| Formula | Space group | Case | Method | Remark | Result |
|---|---|---|---|---|---|
| silicon-doped HfO<sub>2</sub> in the polar Pca2_1 phase, Si on 6.25% of cation sites | - | (111) film, +2% biaxial strain, Hf<sub>30</sub>Si<sub>2</sub>O<sub>64</sub> SQS cell, single domain, axis 1 = long axis, axis 3 ∥ P (fluorite reference) | r2SCAN+rVV10 | not checked against measurements; the polar phase is strongly distorted | C44 81 GPa; C55 3 GPa; C66 75 GPa |
| gaseous C6H3F2 (SMILES Fc1c[c]cc(F)c1) | - | - | ωB97M-V//ωB97X-D3(BJ) | not checked against measurements | AEA 1.69 eV |
| Si2ON2 | Cmc21 | interstitial Li, with the pure elements as reservoirs | HSE06 hybrid DFT | a lower state may be missing; not checked against measurements | formation energy for E<sub>F</sub> in the middle of the band gap -0.61 eV; energetically most favorable charge state, Fermi level halfway between VBM and CBM 1 e; E<sub>f</sub>(q = +1, E<sub>F</sub> = E<sub>VBM</sub>) -3.91 eV |
| reactant complex of the gas-phase reaction CH3C(O)OH + Si(NH2)(OSiH3)3 → NH3 + Si(OSiH3)3(OC(O)(CH3)) | - | singlet; second reactant: a molecular model of an amino group on oxide; surface modeled: silicon oxynitride | ωB97X-D3(BJ) | - | distance between the Si and O atoms that become bonded in the reaction 3.26 Å; Si-O Mayer bond order (bond formed by the reaction) 0.04 |